Task: estimate the r2SCAN result for hexagonal intermetallic Ti6CoBi2 (P-62m).
Answer: largest spin magnetic moment in an atom-centered sphere 0.76 μB

Task: estimate the r2SCAN result for cubic strontium aluminum rhodium oxide Sr2AlRhO6 (Fm-3m).
Answer: interband imaginary permittivity ε″ at 0.5 eV 1.6, interband imaginary permittivity ε″ at 0.75 eV 29, interband imaginary permittivity ε″ at 1 eV 4.6, interband imaginary permittivity ε″ at 1.25 eV 0.62, interband imaginary permittivity ε″ at 1.5 eV 1.2 and interband imaginary permittivity ε″ at 2 eV 2.7